Calculations on As1 Au1 Na2 (Cmcm, No. 63) with r2SCAN yield a formation energy of -0.59 eV/atom.

With r2SCAN+rVV10, we obtain for Pb1 S6 Ta3 (P63/mcm, No. 193) a formation energy of -1.19 eV/atom.

With r2SCAN, we obtain for NaSrAs (P-62m) a formation energy of -1.07 eV/atom.

Calculations on Au4 Ba5 (Cmce, No. 64) with r2SCAN yield a formation energy of -0.72 eV/atom.

Calculations on Ru5 Si3 (Pbam, No. 55) with PBEsol yield a formation energy of -0.49 eV/atom.

With r2SCAN+U, we obtain for cubic BaFeO3 (Pm-3m) a formation energy of -2.16 eV/atom.

Calculations on Mn3Ru13 (Amm2) with r2SCAN yield a formation energy of 0.06 eV/atom.

Calculations on trivanadium heptoxide (I4/mmm, No. 139) with r2SCAN yield a formation energy of -2.53 eV/atom. As measured, V3O7 (C2/c) has a formation enthalpy of -2327.9 kJ/mol, or -2.4127 eV/atom (298 K).

With r2SCAN, we obtain for O6 Rh1 Sb1 Ti1 (P312, No. 149) a formation energy of -1.95 eV/atom.

Calculations on Sc4 Se1 Te4 (I4/m, No. 87) with r2SCAN+rVV10 yield a formation energy of -1.50 eV/atom.

Calculations on full-Heusler Pd2MnSb with r2SCAN yield a formation energy of -0.45 eV/atom.

Calculations on SrCa2CdO4 (Cmmm) with r2SCAN yield a formation energy of -2.65 eV/atom.

With rev-vdW-DF2, we obtain for In3 Se2 (R-3m, No. 166) a formation energy of -0.40 eV/atom.

Calculations on HfTiC2 (R-3m) with r2SCAN yield a formation energy of -0.99 eV/atom.

Calculations on Cu1 In2 P1 S2 (I-4m2, No. 119) with r2SCAN yield a formation energy of -0.54 eV/atom.

Calculations on Ga2 Se2 Te1 (I41md, No. 109) with rev-vdW-DF2 yield a formation energy of -0.47 eV/atom.

With r2SCAN, we obtain for As1 O5 P1 (P41212, No. 92) a formation energy of -1.53 eV/atom.

Calculations on Ag7 Pt4 (Cm, No. 8) with PBEsol yield a formation energy of 0.00 eV/atom.

With r2SCAN, we obtain for Bi1 Cl1 Mn1 S2 (Pnma, No. 62) a formation energy of -0.94 eV/atom.

Calculations on Ba1 Lu2 Te4 (Pnma, No. 62) with r2SCAN yield a formation energy of -1.75 eV/atom.

With r2SCAN+rVV10, we obtain for Mg1 Te3 Zn2 (Cmc21, No. 36) a formation energy of -0.68 eV/atom.

Calculations on RhSb (Pnma) with r2SCAN yield a formation energy of -0.52 eV/atom.

Calculations on lanthanum borate (R-3c, No. 167) with r2SCAN yield a formation energy of -3.28 eV/atom.

Calculations on Hf2 In1 Nb1 (Cmcm, No. 63) with r2SCAN yield a formation energy of -0.16 eV/atom.